Relaxed structures from a DFT study of a regular Si-N bond near the interface of Si2N2O on Si(001)

They can include metastable forms and reference structures, such as a clean host or a free molecule. Learned potentials proposed many of the starting structures, and made any amorphous part.

A reaction's end (H10N50O25Si161), relaxed in r2SCAN:
246
Lattice="11.5491 0 0 0 11.5491 0 -0.0578 0.2343 28.0609" pbc="T T T"
O 7.324 7.483 0.097
N 11.352 0.222 0.171
N 3.529 3.266 0.331
Si 9.509 3.932 0.729
Si 6.549 11.476 0.683
Si 1.413 0.283 0.892
Si 5.111 3.681 0.923
Si 5.861 7.623 0.863
Si 1.357 7.707 0.892
Si 9.726 0.095 0.999
Si 10.475 7.798 0.989
Si 2.111 3.975 1.129
Si 1.909 9.757 2.024
Si 5.837 1.802 2.107
Si 9.623 5.874 2.094
Si 5.96 9.634 2.097
Si 9.555 2.068 2.247
Si 5.578 5.701 2.188
Si 9.768 9.666 2.254
Si 1.7 2.047 2.404
Si 1.931 5.938 2.359
Si 7.64 5.812 3.447
Si 3.902 9.748 3.376
Si 3.83 1.912 3.488
Si 7.649 1.989 3.587
Si 11.483 5.76 3.598
Si 7.791 9.614 3.564
Si 0.108 9.73 3.611
Si 11.387 2.034 3.737
Si 3.828 5.922 3.695
Si 3.846 3.877 4.872
Si 7.681 3.936 4.895
Si 7.688 7.703 4.912
Si -0.001 7.754 4.916
Si 3.875 7.892 4.916
Si 3.841 11.587 4.884
Si 7.712 11.579 4.906
Si 11.529 0.065 5.005
Si 11.49 3.937 5.049
Si 1.939 0.073 6.294
Si 5.771 0.06 6.255
Si 1.942 3.897 6.271
Si 5.755 3.938 6.252
Si 9.553 3.934 6.333
Si 9.614 7.747 6.292
Si 1.936 7.788 6.275
Si 5.778 7.803 6.301
Si 9.593 11.593 6.328
Si 1.936 2.001 7.648
Si 5.773 2.011 7.609
Si 1.954 5.831 7.612
Si 5.748 5.845 7.641
Si 9.592 1.995 7.661
Si 9.599 5.84 7.685
Si 1.911 9.703 7.658
Si 5.775 9.725 7.667
Si 9.589 9.676 7.679
Si -0.005 2.013 8.987
Si 3.859 2.033 8.993
Si 7.67 2.012 9.012
Si 0.024 5.81 8.976
Si 3.835 5.827 9.018
Si 7.666 5.84 9.03
Si -0.01 9.7 9.019
Si 3.841 9.722 9.024
Si 7.675 9.724 9.056
Si 0.016 7.73 10.318
Si 3.835 7.763 10.34
Si -0.004 0.111 10.354
Si 3.848 0.139 10.365
Si 7.673 0.126 10.406
Si 0.01 3.911 10.391
Si 3.83 3.915 10.419
Si 7.678 3.91 10.414
Si 7.666 7.77 10.366
Si 9.637 7.735 11.65
Si 9.633 0.134 11.718
Si 1.922 0.181 11.717
Si 5.738 7.738 11.709
Si 1.919 7.772 11.698
Si 5.739 0.145 11.771
Si 1.904 3.916 11.815
Si 5.748 3.897 11.792
Si 9.633 3.909 11.76
Si 9.662 9.686 12.929
Si 5.709 9.694 12.982
Si 1.912 9.763 12.951
Si 5.765 5.832 13.118
Si 1.926 5.888 13.123
Si 9.602 5.861 13.078
Si 9.669 2.006 13.179
Si 1.892 2.013 13.257
Si 5.732 2.029 13.256
Si 7.705 9.593 14.166
Si 3.779 9.709 14.331
Si 0.017 9.852 14.293
Si 11.513 5.979 14.432
Si 7.747 1.991 14.531
Si 3.862 5.833 14.502
Si 7.695 5.795 14.476
Si -0.025 2.048 14.7
Si 3.79 2.015 14.696
Si 7.699 11.415 15.562
Si 3.805 7.827 15.733
Si 7.661 7.806 15.676
Si 0.005 8.015 15.665
Si 7.806 3.922 15.944
Si 0.009 4.162 15.9
Si 3.799 11.468 15.882
Si 11.448 11.518 15.973
Si 3.796 4.036 16.061
Si 5.871 10.768 16.831
Si 9.587 8.252 16.911
Si 5.738 8.292 16.975
Si 1.867 7.857 17.086
Si 5.853 3.739 17.247
Si 9.358 11.155 17.187
Si 9.731 4.427 17.345
Si 1.855 11.112 17.266
Si 1.812 4.593 17.376
O 9.219 1.049 18.014
N 1.635 6.286 17.995
N 1.895 9.451 17.995
N 9.104 9.616 18.06
N 6.002 2.241 18.3
H 10.039 3.374 18.342
O 5.576 7.482 18.387
O 1.609 3.411 18.547
Si 9.797 6.595 18.455
N 2.027 0.654 18.632
N 6.208 4.773 18.65
Si 6.104 0.522 18.7
H 3.952 3.343 18.759
H 3.916 4.043 19.027
N 8.3 7.166 19.084
Si 5.512 6.191 19.403
Si 8.755 1.532 19.484
Si 6.493 3.35 19.542
Si 8.315 8.849 19.484
N 4.835 11.091 19.515
Si 1.794 2.146 19.556
Si 1.128 6.543 19.667
N 11.024 7.034 19.655
Si 1.594 9.421 19.694
Si 3.292 11.711 19.758
N 7.427 0.513 19.872
N 3.987 5.853 19.852
H 7.948 6.677 19.904
N 8.109 3.069 19.996
O 6.85 9.399 19.971
O 0.021 9.674 20.028
N 3.292 1.711 20.423
N 2.008 7.914 20.358
O 10.024 1.242 20.458
N 1.376 5.283 20.723
Si 10.839 8.386 20.731
Si 5.479 9.948 20.698
N 2.496 10.517 20.667
O 6.388 6.53 20.827
O 5.609 3.199 20.908
N 0.753 2.514 20.965
N 9.221 8.789 20.966
Si 3.089 5.461 21.117
Si 4.162 2.716 21.436
N 4.699 8.566 21.439
Si 7.418 0.342 21.574
Si 10.775 2.128 21.596
Si 8.328 3.289 21.705
Si 1.339 3.945 21.747
O 9.94 3.53 21.817
N 3.079 3.899 21.803
Si 3.034 8.059 21.786
N 5.917 11.154 21.924
Si 5.905 7.444 22.096
H 7.588 4.441 22.195
O 11.495 8.184 22.208
Si 2.316 10.681 22.329
N 8.61 10.983 22.362
N 7.918 1.778 22.509
N 2.998 6.515 22.498
Si 8.649 9.293 22.489
N 7.133 8.491 22.777
O 0.985 11.425 22.81
N 2.503 9.157 23.001
O 3.486 11.568 22.973
N 4.843 2.073 23.055
Si 5.036 0.252 23.175
N 10.663 1.442 23.212
H 5.762 2.52 23.168
Si 9.054 0.734 23.407
N 0.757 4.273 23.366
N 5.359 6.356 23.439
H 6.756 8.793 23.675
Si 11.064 8.072 23.76
Si 0.723 1.091 23.861
N 2.071 2.176 23.936
Si 3.74 5.965 23.94
O 7.915 6.074 23.876
N 9.715 9.15 23.923
N 10.48 6.505 23.956
Si 3.69 2.592 24.311
Si 11.249 5.079 24.335
N 3.436 4.304 24.449
Si 6.488 5.969 24.605
Si 1.784 3.788 24.72
Si 2.139 9.303 24.66
H 6.502 11.023 24.715
N 5.6 11.493 24.722
Si 9.167 5.946 24.842
N 0.822 8.158 24.887
H 1.657 10.629 24.892
N 8.488 11.581 24.939
N 9.833 4.352 25.01
O 6.531 4.468 25.229
Si 9.193 10.042 25.297
O 0.533 0.69 25.425
N 3.216 6.792 25.373
N 0.794 5.362 25.728
Si 1.523 6.906 25.833
O 6.396 7.115 25.77
O 3.354 9.312 25.796
N 4.107 1.983 25.887
Si 5.462 0.983 26.072
O 8.045 9.198 26.103
N 6.877 1.987 26.188
O 8.882 6.689 26.257
O 10.386 10.498 26.308
Si 8.272 1.007 26.413
N 9.805 1.754 26.351
N 1.627 3.142 26.36
Si 9.757 3.452 26.45
Si 10.981 0.477 26.553
Si 6.884 3.657 26.614
Si 7.659 7.711 26.6
Si 3.52 7.93 26.645
Si 2.948 2.358 27.134
Si 0.824 4.355 27.258
N 8.376 3.911 27.379
N 1.965 7.552 27.382
O 5.481 11.65 27.438
O 5.781 4.265 27.585
H 10.009 8.171 27.64
N 10.79 4.038 27.679
O 4.674 8.013 27.741
O 2.454 0.932 27.785
N 8.155 0.29 28.027

A reaction's end (H10N50O25Si161), relaxed in r2SCAN:
246
Lattice="11.5491 0 0 0 11.5491 0 -0.0578 0.2343 28.0609" pbc="T T T"
O 7.363 7.467 0.112
N 11.33 0.235 0.163
N 3.504 3.322 0.349
Si 9.497 3.909 0.706
Si 6.54 11.486 0.677
Si 1.383 0.328 0.89
Si 5.1 3.691 0.92
Si 5.894 7.622 0.865
Si 1.362 7.756 0.912
Si 9.704 0.098 0.978
Si 10.477 7.804 0.994
Si 2.076 4.015 1.125
Si 1.899 9.802 2.034
Si 5.819 1.808 2.109
Si 9.622 5.864 2.075
Si 5.964 9.639 2.094
Si 9.528 2.062 2.243
Si 5.584 5.703 2.185
Si 9.759 9.674 2.248
Si 1.675 2.082 2.406
Si 1.92 5.968 2.363
Si 7.644 5.81 3.443
Si 3.9 9.754 3.374
Si 3.809 1.915 3.484
Si 7.63 1.99 3.59
Si 11.472 5.77 3.596
Si 7.787 9.617 3.566
Si 0.095 9.745 3.613
Si 11.362 2.041 3.736
Si 3.826 5.925 3.688
Si 3.83 0.042 4.882
Si 3.835 3.88 4.867
Si 7.673 3.937 4.896
Si 7.683 7.702 4.909
Si 11.534 7.763 4.914
Si 3.866 7.895 4.911
Si 7.7 11.58 4.908
Si 11.513 0.074 5.008
Si 11.476 3.944 5.046
Si 5.744 3.937 6.248
Si 1.927 0.071 6.292
Si 5.758 0.059 6.255
Si 1.93 3.897 6.266
Si 9.542 3.935 6.335
Si 9.604 7.749 6.295
Si 1.924 7.787 6.27
Si 5.769 7.801 6.297
Si 9.58 11.595 6.332
Si 1.925 2 7.645
Si 5.762 2.009 7.608
Si 1.941 5.829 7.608
Si 5.735 5.841 7.637
Si 9.581 1.996 7.664
Si 9.587 5.84 7.687
Si 1.898 9.7 7.656
Si 5.762 9.722 7.665
Si 9.576 9.676 7.684
Si -0.015 2.008 8.988
Si 3.847 2.026 8.992
Si 7.657 2.006 9.013
Si 0.012 5.805 8.977
Si 3.822 5.82 9.014
Si 7.65 5.833 9.027
Si 3.828 9.716 9.022
Si 11.528 9.695 9.022
Si 7.659 9.719 9.057
Si 0.004 7.722 10.321
Si 3.823 7.755 10.337
Si -0.015 0.107 10.357
Si 3.834 0.131 10.366
Si 7.66 0.12 10.408
Si -0.001 3.905 10.393
Si 3.817 3.907 10.418
Si 7.662 3.902 10.413
Si 7.647 7.76 10.362
Si 9.617 7.723 11.642
Si 9.62 0.124 11.721
Si 1.91 0.169 11.724
Si 5.722 7.727 11.71
Si 1.912 7.758 11.699
Si 5.725 0.136 11.772
Si 1.893 3.903 11.817
Si 5.734 3.884 11.794
Si 9.617 3.896 11.758
Si 9.645 9.67 12.923
Si 1.901 9.745 12.953
Si 5.697 9.684 12.98
Si 5.75 5.817 13.12
Si 9.583 5.849 13.069
Si 1.922 5.873 13.126
Si 9.649 1.997 13.184
Si 1.881 2.002 13.263
Si 5.717 2.017 13.261
Si 7.692 9.596 14.167
Si 3.77 9.698 14.33
Si -0.002 9.809 14.287
Si 11.498 5.959 14.414
Si 7.728 1.983 14.542
Si 3.855 5.811 14.516
Si 7.68 5.786 14.475
Si 3.778 1.995 14.708
Si 11.508 2.021 14.698
Si 7.677 11.408 15.578
Si 3.8 7.813 15.729
Si 7.647 7.802 15.664
Si -0.016 7.973 15.672
Si -0.017 4.148 15.882
Si 3.776 11.447 15.893
Si 11.419 11.475 15.95
Si 7.777 3.92 15.952
Si 3.788 4.012 16.088
Si 9.562 8.228 16.919
Si 5.852 10.779 16.858
Si 5.734 8.307 16.963
Si 1.86 7.829 17.078
Si 1.81 11.055 17.241
Si 9.345 11.131 17.192
Si 5.84 3.733 17.291
Si 9.716 4.409 17.342
Si 1.785 4.55 17.361
O 9.256 1.025 18.019
N 1.69 6.254 18.038
N 1.88 9.402 17.982
N 9.086 9.587 18.067
N 6.028 2.247 18.316
H 10.056 3.352 18.32
O 5.581 7.467 18.371
O 1.599 3.37 18.522
Si 9.758 6.57 18.462
N 1.93 0.568 18.611
Si 6.119 0.527 18.738
N 6.223 4.771 18.7
H 3.45 6.057 19.047
N 8.27 7.128 19.14
H 4 3.708 19.285
Si 5.652 6.232 19.429
Si 8.807 1.513 19.494
Si 1.714 2.073 19.507
Si 8.302 8.837 19.504
Si 6.575 3.33 19.564
N 4.847 11.123 19.566
Si 1.083 6.545 19.689
N 10.994 7.018 19.656
Si 1.582 9.406 19.685
Si 3.268 11.692 19.729
N 7.464 0.514 19.88
N 4.03 6.012 19.886
N 8.189 3.068 19.99
H 8.062 6.681 20.031
O 6.841 9.396 19.968
O 0.004 9.651 19.998
N 3.208 1.692 20.33
N 2.005 7.901 20.365
O 10.088 1.242 20.453
Si 4.073 3.078 20.609
N 2.492 10.489 20.643
N 1.406 5.292 20.729
Si 10.829 8.384 20.738
Si 5.513 9.991 20.757
O 5.68 3.105 20.918
O 6.37 6.522 20.904
N 0.767 2.524 20.959
N 9.211 8.758 20.977
Si 3.071 5.528 21.184
N 4.717 8.592 21.463
Si 7.474 0.346 21.594
Si 10.806 2.132 21.616
Si 8.383 3.288 21.713
N 3.167 3.923 21.741
O 9.99 3.546 21.827
Si 1.409 3.916 21.753
Si 3.047 8.111 21.801
N 6.007 11.142 21.98
H 7.62 4.439 22.171
Si 5.91 7.486 22.164
O -0.034 8.202 22.199
Si 2.386 10.723 22.309
N 8.707 10.989 22.33
N 8.014 1.776 22.501
N 3.037 6.563 22.527
Si 8.675 9.307 22.504
N 7.147 8.529 22.805
O 1.044 11.424 22.818
O 3.591 11.616 22.819
N 2.54 9.204 23.009
Si 5.119 0.278 23.242
N 10.732 1.447 23.22
H 6.008 2.508 23.319
Si 9.124 0.724 23.41
N 5.143 1.99 23.377
N 0.837 4.287 23.395
N 5.373 6.402 23.487
H 6.747 8.934 23.652
Si 11.089 8.075 23.759
Si 0.799 1.09 23.867
N 2.189 2.136 23.915
O 7.94 6.068 23.87
N 10.524 6.496 23.924
N 9.733 9.134 23.926
Si 3.763 5.973 23.985
Si 3.866 2.592 24.288
N 3.498 4.302 24.409
Si 11.32 5.096 24.386
Si 6.521 5.971 24.624
Si 1.89 3.685 24.65
Si 2.174 9.339 24.663
Si 9.21 5.936 24.818
N 5.435 11.325 24.838
N 0.851 8.209 24.88
H 1.76 10.683 24.94
N 8.518 11.564 24.907
N 9.879 4.344 24.995
O 6.542 4.465 25.224
H 5.19 10.396 25.16
Si 9.207 10.037 25.292
O 0.566 0.722 25.436
N 3.202 6.774 25.414
N 0.675 5.509 25.846
O 6.44 7.106 25.796
O 3.434 9.291 25.76
Si 1.505 6.967 25.88
N 4.117 2.055 25.954
Si 5.418 0.964 26.07
N 6.858 1.95 26.143
O 8.089 9.188 26.129
O 8.927 6.677 26.241
N 9.79 1.738 26.321
N 1.636 3.228 26.318
O 10.419 10.496 26.286
Si 8.254 0.979 26.368
Si 9.762 3.433 26.43
Si 10.983 0.484 26.535
Si 6.873 3.618 26.593
Si 7.712 7.698 26.613
Si 3.544 7.929 26.659
Si 2.94 2.421 27.134
Si 0.798 4.407 27.239
N 8.371 3.885 27.35
N 1.985 7.643 27.402
O 5.436 11.666 27.472
O 5.785 4.229 27.581
H 10.021 8.182 27.642
N 10.788 3.981 27.682
O 4.714 8.016 27.736
O 2.405 1.004 27.783
N 8.139 0.286 28.004
